orthorhombic SiSeS (Cmmm, No. 65) was studied in r²SCAN+rVV10, where its rms displacement u_rms of Si along [100] at T = 298 K equals 0.127 Å, its b-axis RMS displacement of Si at 298 K equals 0.155 Å, its rms vibrational amplitude of silicon in the c direction at 298 K equals 0.100 Å, its rms displacement u_rms of Se along [100] at T = 298 K equals 0.123 Å, its b-axis RMS displacement of Se at 298 K equals 0.187 Å and its rms vibrational amplitude of selenium in the c direction at 298 K equals 0.105 Å.

tetragonal YPt5Sb (P4/mmm, No. 123) was studied in PBEsol + SOC, where its ħω_ph at 50% of cumulative ρ(77 K) equals 9.2 meV.

Within DFT-r2SCAN, C15 ThMg2 is found to have a bulk resistivity at room temperature of 57 μΩ-cm.

triclinic ZnInAlTe2Se2 (P1, No. 1) (evaluated at temperature T = 600 K) was studied in r²SCAN+rVV10, where its frequency below which phonons contribute 50% of κL equals 32 cm^-1 and its frequency below which phonons contribute 90% of κL equals 66 cm^-1.

Within DFT-r2SCAN, zircon-type ScVO4 is found to have a per cent change in a-axis length for a unit-cell volume change of 1 per cent of 0.37 and a linear strain along c (%) per 1% increase in volume of 0.26.

kesterite Ag2ZnGeS4 (I-4, No. 82) was studied in DFT-r2SCAN, where its phonon frequency ω of the mode with the highest Raman intensity equals 358 cm^-1, its % of total integrated Raman intensity in the dominant peak equals 45, its Raman scattering efficiency S of the strongest mode equals 4000 ×10⁻⁹ per cm per sr, its Raman efficiency summed over all modes equals 9000 ×10⁻⁹ per cm per sr and its average high-frequency dielectric constant ε∞ equals 6.48.

Within DFT-r2SCAN, trigonal Cu2GaAlO4 (P-3m1, No. 164) is found to have a low-frequency dielectric constant of 9.

Within r²SCAN+rVV10, tetragonal BiOCl (P4/nmm) (at 600 K) is found to have a lattice thermal conductivity along the a axis of 2.6 W m⁻¹ K⁻¹, a κL,b of 2.6 W m⁻¹ K⁻¹ and a c-axis lattice thermal conductivity of 0.73 W m⁻¹ K⁻¹.

Within r²SCAN+rVV10, BiGa2Se4 (P4/nnc) (at 600 K) is found to have a κL of 1.5 W m⁻¹ K⁻¹, a κ_lat without phonon-isotope scattering of 1.5 W m⁻¹ K⁻¹, a κph with boundary scattering for 100 nm grains of 1.1 W m⁻¹ K⁻¹, a thermal diffusivity due to phonons of 1.0 mm²/s, a volumetric heat capacity at constant volume of 1.52 MJ/(m³ K) and a heat-capacity-weighted mean anharmonic linewidth relative to frequency (%) of 3.0.

Within r²SCAN+U, Bi2NiGaO6 (R3) (at 300 K) is found to have a frequency below which phonons contribute 50% of κL of 43 cm^-1 and a frequency below which phonons contribute 90% of κL of 106 cm^-1.

Within r²SCAN and r²SCAN+rVV10, TlErSe2 (R-3m) is found to have a high-frequency dielectric constant of 7.45, an ε_ion of 13.5, a refractive index (RI) of 2.73, a birefringence δ of 0.145, a below-gap reflectance of 0.215 and an electronic contribution to the polarizability of 18.2 Å³ per formula unit.

DyCo2Si2 (I4/mmm) was studied in DFT-r2SCAN, where its root-mean-square displacement of Dy along one axis at 0 K equals 0.031 Å, its root-mean-square displacement of Co along one axis at 0 K equals 0.037 Å and its root-mean-square displacement of Si along one axis at 0 K equals 0.044 Å.